Relaxed structures from a DFT study of PH3 adsorbed on amorphous Ta2O5 with 4.7 OH per nm²

They can include metastable forms and reference structures, such as a clean host or a free molecule. Learned potentials proposed many of the starting structures, and made any amorphous part.

A slab (H15O66PTa24), relaxed in r2SCAN+rVV10 with the first 49 atoms held:
106
Lattice="11.1278 0 0 -0.443 11.4116 0 0 0 29" pbc="T T F"
H 3.724 9.519 5
H 2.882 7.387 5.176
O 2.842 9.295 5.318
O 2.924 6.495 5.567
H 0.595 9.244 5.573
H 1.855 0.684 6.546
O 0.745 9.534 6.479
H 6.773 5.905 6.679
O 9.882 7.999 6.74
O 7.698 6.181 6.752
O 4.599 10.291 6.785
O 2.536 0.328 7.125
O 4.84 5.154 7.054
Ta 2.679 9.712 7.248
Ta 3.183 6.081 7.387
O 7.596 0.341 7.471
O 9.711 10.951 7.577
H 5.228 4.593 7.747
O 1.61 5.16 7.701
O 10.525 2.332 7.774
O 10.202 5.142 7.752
Ta 9.133 6.652 7.841
O 3.209 7.957 7.753
Ta 5.841 0.005 8.033
O 1.934 2.64 7.963
Ta 10.502 9.309 8.037
O 4.866 1.625 8.154
Ta 9.224 1.087 8.33
Ta 0.371 3.85 8.551
O 7.918 2.576 8.663
O 1.227 9.525 8.707
Ta 3.028 1.444 8.814
O 8.508 8.423 8.819
O 3.427 10.754 8.916
O -0.254 7.551 9.128
O 3.652 5.793 9.381
O 8.093 5.995 9.474
O 5.946 4.169 9.618
O 5.814 10.594 9.649
Ta 7.89 4.029 9.814
O 9.86 3.814 9.904
O 9.649 0.663 10.041
O 5.704 8.032 9.97
O 10.435 9.963 10.014
O 1.763 1.004 10.234
O 3.557 2.826 10.165
O 1.224 3.877 10.188
Ta 7.494 7.897 10.373
O 2.809 8.551 10.393
Ta 0.824 8.416 10.549
Ta 4.325 4.612 10.55
Ta 4.361 9.548 10.635
Ta -0.196 11.4 11.205
O 1.243 6.736 11.393
O -0.059 2.03 11.535
O 7.736 9.403 11.468
O 8.004 3.523 11.591
O 3.724 11.184 11.593
Ta 1.944 2.711 11.703
O 1 9.975 11.716
O 10.25 8.099 11.766
O 2.921 4.604 11.944
O 5.383 5.496 11.896
Ta 10.041 3.586 11.971
O 9.963 5.434 11.995
O 7.716 6.829 12.011
O 4.852 8.994 12.346
O 1.606 0.876 12.704
O 3.54 2.312 12.738
O 9.748 11.098 12.712
O 0.779 3.913 12.812
Ta 1.744 5.831 13.027
Ta 9.678 6.998 13.104
Ta 3.448 0.41 13.185
O 3.008 7.235 13.22
Ta 8.25 10.133 13.159
O 6.799 11.32 13.25
Ta 6.509 5.938 13.321
O 9.412 3.152 13.751
O 0.181 6.598 13.961
O 8.679 8.459 13.989
Ta 4.019 8.53 14.133
O 2.935 10.071 14.055
O 8.352 5.667 14.168
O 6.3 4.277 14.285
O 5.661 7.212 14.263
O 4.945 0.8 14.431
H 3.289 4.58 14.736
O 2.487 5.111 14.707
Ta 8.049 3.772 14.88
Ta 6.61 0.327 15.072
O 5.492 9.684 15.102
O 8.08 10.729 15.188
O 7.43 2.03 15.296
H 1.445 2.537 15.381
P 1.963 1.228 15.497
H 6.139 9.069 15.467
H 0.735 0.548 15.644
H 3.064 6.914 15.849
O 3.42 7.814 15.805
H 8.425 10.205 15.914
O 8.584 4.254 16.627
H 2.33 1.276 16.861
O 6.396 0.12 16.976
H 8.576 3.672 17.392
H 5.529 10.785 17.404

A slab (H15O66PTa24), relaxed in r2SCAN+rVV10 with the first 49 atoms held:
106
Lattice="11.1278 0 0 -0.443 11.4116 0 0 0 29" pbc="T T F"
H 3.724 9.519 5
H 2.882 7.387 5.176
O 2.842 9.295 5.318
O 2.924 6.495 5.567
H 0.595 9.244 5.573
H 1.855 0.684 6.546
O 0.745 9.534 6.479
H 6.773 5.905 6.679
O 9.882 7.999 6.74
O 7.698 6.181 6.752
O 4.599 10.291 6.785
O 2.536 0.328 7.125
O 4.84 5.154 7.054
Ta 2.679 9.712 7.248
Ta 3.183 6.081 7.387
O 7.596 0.341 7.471
O 9.711 10.951 7.577
H 5.228 4.593 7.747
O 1.61 5.16 7.701
O 10.525 2.332 7.774
O 10.202 5.142 7.752
Ta 9.133 6.652 7.841
O 3.209 7.957 7.753
Ta 5.841 0.005 8.033
O 1.934 2.64 7.963
Ta 10.502 9.309 8.037
O 4.866 1.625 8.154
Ta 9.224 1.087 8.33
Ta 0.371 3.85 8.551
O 7.918 2.576 8.663
O 1.227 9.525 8.707
Ta 3.028 1.444 8.814
O 8.508 8.423 8.819
O 3.427 10.754 8.916
O -0.254 7.551 9.128
O 3.652 5.793 9.381
O 8.093 5.995 9.474
O 5.946 4.169 9.618
O 5.814 10.594 9.649
Ta 7.89 4.029 9.814
O 9.86 3.814 9.904
O 9.649 0.663 10.041
O 5.704 8.032 9.97
O 10.435 9.963 10.014
O 1.763 1.004 10.234
O 3.557 2.826 10.165
O 1.224 3.877 10.188
Ta 7.494 7.897 10.373
O 2.809 8.551 10.393
Ta 0.818 8.421 10.543
Ta 4.327 4.611 10.55
Ta 4.375 9.521 10.607
Ta -0.204 11.401 11.216
O 1.227 6.73 11.37
O 7.718 9.407 11.466
O 3.765 11.223 11.505
O -0.051 2.026 11.56
O 8.003 3.51 11.584
Ta 1.94 2.719 11.714
O 10.238 8.097 11.743
O 1.002 9.982 11.716
O 5.38 5.501 11.893
Ta 10.036 3.591 11.978
O 2.92 4.607 11.951
O 9.953 5.437 11.988
O 7.704 6.835 12.004
O 4.827 9.026 12.339
O 3.552 2.31 12.712
O 9.71 11.104 12.697
O 1.629 0.875 12.758
O 0.778 3.928 12.813
Ta 1.739 5.846 13.005
Ta 3.48 0.389 13.079
Ta 9.657 7.008 13.09
O 2.988 7.259 13.183
Ta 8.203 10.155 13.163
O 6.719 11.308 13.247
Ta 6.484 5.963 13.334
O 9.394 3.193 13.754
O 0.166 6.619 13.944
O 8.668 8.482 13.972
O 2.884 10.101 14.028
O 8.335 5.692 14.15
Ta 3.976 8.558 14.128
O 5.631 7.26 14.245
O 6.272 4.336 14.325
O 4.837 0.803 14.454
O 2.459 5.186 14.726
H 3.089 4.463 14.806
Ta 8.027 3.788 14.898
Ta 6.535 0.355 15.071
O 5.417 9.705 15.119
O 8.003 10.753 15.177
O 7.359 2.048 15.256
H 6.074 9.101 15.484
H 3.067 6.87 15.765
O 3.36 7.798 15.767
H 8.405 10.321 15.934
O 8.588 4.27 16.605
H 1.048 5.808 16.588
H 0.102 7.682 16.629
H 9.232 4.983 16.831
O 6.342 0.15 16.966
P -0.136 6.375 17.107
H 5.475 10.832 17.421
H 0.354 6.607 18.414

A slab (H15O66PTa24), relaxed in r2SCAN+rVV10 with the first 49 atoms held:
106
Lattice="11.1278 0 0 -0.443 11.4116 0 0 0 29" pbc="T T F"
H 3.724 9.519 5
H 2.882 7.387 5.176
O 2.842 9.295 5.318
O 2.924 6.495 5.567
H 0.595 9.244 5.573
H 1.855 0.684 6.546
O 0.745 9.534 6.479
H 6.773 5.905 6.679
O 9.882 7.999 6.74
O 7.698 6.181 6.752
O 4.599 10.291 6.785
O 2.536 0.328 7.125
O 4.84 5.154 7.054
Ta 2.679 9.712 7.248
Ta 3.183 6.081 7.387
O 7.596 0.341 7.471
O 9.711 10.951 7.577
H 5.228 4.593 7.747
O 1.61 5.16 7.701
O 10.525 2.332 7.774
O 10.202 5.142 7.752
Ta 9.133 6.652 7.841
O 3.209 7.957 7.753
Ta 5.841 0.005 8.033
O 1.934 2.64 7.963
Ta 10.502 9.309 8.037
O 4.866 1.625 8.154
Ta 9.224 1.087 8.33
Ta 0.371 3.85 8.551
O 7.918 2.576 8.663
O 1.227 9.525 8.707
Ta 3.028 1.444 8.814
O 8.508 8.423 8.819
O 3.427 10.754 8.916
O -0.254 7.551 9.128
O 3.652 5.793 9.381
O 8.093 5.995 9.474
O 5.946 4.169 9.618
O 5.814 10.594 9.649
Ta 7.89 4.029 9.814
O 9.86 3.814 9.904
O 9.649 0.663 10.041
O 5.704 8.032 9.97
O 10.435 9.963 10.014
O 1.763 1.004 10.234
O 3.557 2.826 10.165
O 1.224 3.877 10.188
Ta 7.494 7.897 10.373
O 2.809 8.551 10.393
Ta 0.813 8.434 10.547
Ta 4.329 4.613 10.551
Ta 4.365 9.536 10.635
Ta -0.206 11.409 11.208
O 1.225 6.772 11.432
O -0.052 2.037 11.534
O 7.717 9.409 11.466
O 8.011 3.522 11.591
O 3.721 11.163 11.591
Ta 1.952 2.703 11.707
O 10.204 8.105 11.722
O 0.987 9.977 11.726
O 5.38 5.504 11.89
Ta 10.047 3.594 11.969
O 2.932 4.584 11.963
O 9.973 5.434 11.986
O 7.702 6.82 12.003
O 4.852 8.97 12.343
O 1.591 0.867 12.712
O 3.547 2.269 12.715
O 9.73 11.108 12.707
O 0.796 3.912 12.835
Ta 1.766 5.832 13.016
Ta 9.666 7.013 13.085
Ta 3.433 0.376 13.181
O 3.133 7.097 13.213
Ta 8.234 10.137 13.154
Ta 6.508 5.928 13.321
O 6.771 11.311 13.253
O 9.423 3.145 13.75
O 0.161 6.661 13.919
O 8.669 8.47 13.984
O 2.937 10.014 14.025
Ta 4.045 8.492 14.141
O 8.355 5.659 14.156
O 6.31 4.258 14.26
O 5.709 7.217 14.291
O 4.914 0.766 14.442
Ta 8.049 3.763 14.866
O 2.249 5.297 14.871
Ta 6.591 0.324 15.074
O 5.477 9.663 15.118
O 8.06 10.729 15.186
O 7.412 2.024 15.286
H 1.337 2.392 15.363
H 1.555 4.959 15.442
H 6.153 9.056 15.446
P 1.93 1.119 15.497
H 0.739 0.378 15.647
H 2.998 6.853 15.741
O 3.371 7.757 15.764
H 8.407 10.205 15.912
O 8.597 4.233 16.617
H 2.289 1.203 16.862
O 6.385 0.111 16.979
H 8.469 3.683 17.394
H 5.526 10.77 17.404
